Task: estimate the DFT-r2SCAN result for MnTi4Sb2 [I4/mcm, no. 140].
Answer: relative change in magnetic moment per unit volumetric strain, (dM/M)/(dV/V) 1.90 and inverse volume compressibility 84.2 GPa

Q: What does DFT-r2SCAN give for ZrHfN2 [P63/mmc, no. 194]?
A: The CIELAB lightness L* is 85, the a* (CIELAB colour) is 0.00, the colour coordinate b* is 7 and the CIE 1976 a,b chroma is 7.

Task: estimate the DFT-r2SCAN result for Sn7Mn4Tm4 [I4/mmm, no. 139] (remark: 4f moments left out).
Answer: relative change in magnetic moment per unit volumetric strain, (dM/M)/(dV/V) 0.61 and inverse volume compressibility 70.4 GPa

Q: What does DFT-r2SCAN give for Sr3Si5 [Fdd2]?
A: The real part of the dielectric constant at a wavelength of 633 nm is 5.7 and the imaginary permittivity ε″ at 633 nm is 12.